DFT results

HfZrN₂ (Pmmn); DFT-PBE; lattice constant a 3.171 Å; lattice constant b 5.468 Å; lattice constant c 5.496 Å; density 10.38 g/cm³; mean distance to the nearest neighbour 2.271 Å
SrSnTi₂Se₆ (P4/mmm), external pressure of 4.5 GPa; DFT-PBE; lattice constant a 4.903 Å; lattice constant c 9.804 Å; density 5.465 g/cm³; mean distance to the nearest neighbour 2.650 Å; shortest distance from Sr to its first shell of neighbours 3.467 Å; longest distance from Sr to its first shell of neighbours 3.513 Å
Pb₂CdS₂Se (P3m1); DFT-PBEsol; lattice constant a 4.112 Å; lattice constant c 10.04 Å; density 7.571 g/cm³; mean distance to the nearest neighbour 2.854 Å
CaMn₂SbBi (P3m1), +1.6% uniaxial deformation along [112̄0]; DFT (LDA); lattice constant a 4.240 Å; lattice constant c 7.475 Å; density 6.788 g/cm³; mean distance to the nearest neighbour 2.665 Å; shortest distance from Ca to its first shell of neighbours 3.087 Å; longest distance from Ca to its first shell of neighbours 3.158 Å